First-principles data

Crystal & Space group & System & Theory & Result \\
\hline
BaSrTiSe4 & P2_1/m & - & SevenNet-0 (machine-learned potential) & volume 31 Å³/atom \\
akimotoite (MgSiO3) & R-3 & under biaxial strain of +3% in the (11-20) plane, other dimensions fixed & rigid-ion Morse (force field) & ΔE vs. the undeformed cell 19.56 meV per atom; mean biaxial stress (tension positive) 10.01 GPa \\
Sc3Fe2RuSi3 & Amm2 & -3.6% isotropic strain within the (001) plane & DFT-PBEsol & largest Sc–ligand distance in the first coordination shell 2.991 Å; perpendicular strain ε⊥ along the (001) normal 3.038 % \\
Co2PtAl4 & Imm2 & - & DFT-HSE06 & electronic density of states near the Fermi level (within about 0.2 eV) 0.237 states/eV per atom \\